Calculated properties

Calculations on ordered Hg<sub>0.5</sub>Zn<sub>0.5</sub>S [Cm] (-1.5% biaxial strain in the (010) plane) with SevenNet-l3i5 (machine-learned potential) yield a cell volume per atom of 23.2 Å^3/atom. Calculations on VMoS<sub>2</sub>Se<sub>2</sub> [P-6m2] with DFT-LDA yield a cell volume per atom of 17.9 Å^3/atom. With DFT (PBEsol), we obtain for LuScSi<sub>2</sub>O<sub>7</sub> [C2] (-1.6% biaxial strain in the (010) plane) a cell volume per atom of 11.7 Å^3/atom. With PET-OMat-S+D3(BJ) (machine-learned potential), we obtain for YSc<sub>2</sub>N<sub>3</sub> [C2/m] (+2% biaxial strain in the (100) plane) a cell volume per atom of 12.7 Å^3/atom. Calculations on ordered Ga<sub>0.5</sub>Al<sub>0.5</sub>N [P3m1] with DFT (PBE) yield a cell volume per atom of 11.2 Å^3/atom. With DFT (r2SCAN), we obtain for TaSi [Cmmm] a cell volume per atom of 15.6 Å^3/atom. Calculations on WSnS<sub>4</sub> [P3m1] with rVV10 yield a cell volume per atom of 21.2 Å^3/atom. With DFT (r2SCAN), we obtain for TiMoSi<sub>2</sub> [Pmm2] a cell volume per atom of 14.5 Å^3/atom.